First-principles data

## Fe8Si (I4/mmm)
r2SCAN results
cell volume per atom: 12 A^3/atom

## trigonal BaGe4O9 (barium tetragermanate) (P321)
a search for hops corrected in HSE06 (with a learned potential, which alone relaxed some or all structures) results
HSE06-calculated migration energy E_m of Cu_i along the easiest route: 1.276 eV

## TaNb6Ga (Pm-3)
r2SCAN results
ρ: 9.43 g cm⁻³
E_hull (compound itself excluded from the hull): -4 meV/atom
cohesive energy E_c: 6.32 eV atom⁻¹
density of states at the Fermi level: 0.74 per eV per atom

## La2AlGe2 (Immm), (110) surface
r²SCAN+rVV10 results
surface energy γ: 1.0 J m-2

## Be7PbSn8As16 (I-4)
r²SCANh results
magnetic moment: 0.0 μB per atom

## MgPdIn4 (I4/mcm)
r2SCAN results
rigidity modulus: 23 GPa
E: 62 GPa

## Ba2Zr3ReF20 (P1)
r2SCAN results
rigidity modulus: 18 GPa
E: 46 GPa

## wurtsalt N2ZnZr, carriers: electrons
HSE06 results
effective mass m* of electrons along the axis of smallest mass from the HSE06 hybrid functional: 0.84 mₑ
HSE06 electron effective mass along the heaviest direction: 3.65 mₑ
assured DOS mass m_d* for electrons from HSE06: 4.70 mₑ
electron complexity factor (HSE06): 14.1
assured electron complexity factor (HSE06): 10.1
smallest HSE06 direct gap between the first and second conduction bands near the band edge: 1.63 eV

## triclinic CdO10V4 (P-1)
r²SCAN+U results
formation energy per atom: -2.3 eV atom⁻¹

## rhombohedral Al3Fe8 (R-3m)
r2SCAN results
magnetic moment: 1.8 μB per atom

## hexagonal Lu2Ni3Si (P6_3/mmc)
r2SCAN results
magnetic moment: 0.0 μB per atom

## trigonal Er2InPd3 (P-3m1)
r2SCAN results
ρ: 10.97 g cm⁻³
E_hull (compound itself excluded from the hull): 32 meV/atom
density of states at the Fermi level: 0.47 per eV per atom

## triclinic Cu7LiNi4 (P-1)
RPBE results
remark: −1.05 eV and −0.95 eV on other faces
E_ads of COOH (RPBE): -0.61 eV

## orthorhombic Ge2LiN3 (Cmc2_1)
r2SCAN results
ρ: 4.86 g cm⁻³
E_hull (compound itself excluded from the hull): -120 meV/atom
cohesive energy E_c: 4.40 eV atom⁻¹

## monoclinic GeNiSb (P2_1/c), (011)-oriented surface, no spin
r²SCAN+rVV10 results
surface energy γ: 1.1 J m-2

## orthorhombic AuIn5Rh6 (Cmmm), (112)-oriented surface
r2SCAN results
surface energy γ: 1.6 J m-2

## trigonal Ca2O3Sr (P-3m1)
r2SCAN results
ρ: 4.02 g cm⁻³
E_hull (compound itself excluded from the hull): 25 meV/atom
cohesive energy E_c: 5.53 eV atom⁻¹

## tetragonal Sc5Se4 (I4/m)
r2SCAN results
ρ: 4.29 g cm⁻³
E_hull (compound itself excluded from the hull): 121 meV/atom
cohesive energy E_c: 4.87 eV atom⁻¹
density of states at the Fermi level: 0.67 per eV per atom

## trigonal SeTeTi (P3m1)
optB86b-vdW results
cell volume per atom: 24 A^3/atom

## monoclinic SeTe2Zn3 (Cc), (33-1)-oriented surface
r2SCAN results
surface energy γ: 0.3 J m-2

## Y13Mg2 (P-1)
r2SCAN results
ρ: 4.16 g cm⁻³
E_hull (compound itself excluded from the hull): 57 meV/atom
cohesive energy E_c: 3.79 eV atom⁻¹
density of states at the Fermi level: 0.82 per eV per atom

## tetragonal Cd4SSe2Te (I-42m), (110)-oriented surface
r²SCAN+rVV10 results
surface energy γ: 0.5 J m-2

## Y3InN2 (P63/mmc)
a search for hops corrected in HSE06 (with a learned potential, which alone relaxed some or all structures) results
HSE06-calculated migration energy E_m of Cu_i along the easiest route: 0.725 eV

## orthorhombic Cu2GeSe2Te (Imm2), (101)-oriented surface
r2SCAN results
r2SCAN energy change on adsorption of CO2 without dissociation: -0.12 eV

## orthorhombic As4GeZn2 (Pnma), (100)-oriented surface
r2SCAN results
surface energy γ: 0.6 J m-2

## orthorhombic BeO3Zn2 (Imm2)
r²SCAN+rVV10 results
m_h* along the lightest direction: 0.57 mₑ
m_h* along the heaviest direction: 17.63 mₑ
energy separation between the VBM and the opposite-spin valence band edge: 0.00 eV
energy separation to the next band at the valence band maximum: 0.20 eV

## orthorhombic LiI·H2O (Pmma), scheme: MBD-FI, parts: layers
HSE06+MBD-FI (on r²SCAN+rVV10's structures) results
remark: unreliable with an alkali metal
exfoliation energy E_exf from HSE06 with the MBD-FI dispersion correction: 26.7 meV Å⁻²

## chalcopyrite zinc tin phosphide, Zn vacancy (V_Zn)
r²SCAN, against HSE06's band edges results
donor CTL below the CB minimum: 1.09 eV
acceptor charge transition level referenced to the VBM: 0.58 eV
ionisation energy of the defect's deepest level with respect to the closer band edge: 0.58 eV

## orthorhombic As3In5Se3 (Pmm2)
r²SCAN+rVV10 results
rigidity modulus: 17 GPa
E: 45 GPa

## cubic In2OSc6 (Fm-3m), (100)-oriented surface
r2SCAN results
remark: on the Sc4O side of (100), with the saddle 0.19 eV below the gas
kinetic barrier to dissociative adsorption of NH3 gas with the r2SCAN meta-GGA: 0.00 eV

## monoclinic Ca6OZn2 (P2_1/c), (10-4)-oriented surface
r2SCAN results
remark: on (10−4), N next to Ca, H to Ca and O
ΔE‡_diss(NH3*, r²SCAN): 0.86 eV
r²SCAN transition state energy for dissociative chemisorption of NH3: -0.051 eV

## monoclinic Ca2O8Sn3 (C2/m)
G0W0 with spin-orbit coupling results
theoretical bandgap: 5.0 eV